Within PBEsol ΔSCF on r2SCAN+rVV10 geometries, a surface Zr atom (bonded to 6 O, and to O of the adsorbate; 1.4 Å below the adsorbate-free surface's top heavy atom; one of 2 alike) beside intact adsorbed O3 on bare monoclinic-phase ZrO2 (-111) substrate (0.75 nm⁻² coverage) (remark: its lab check passed, but had no case like this; less sure for a transition metal in a compound) is found to have a ΔBE(Zr 3d5/2) vs. the substrate peak of -0.04 eV.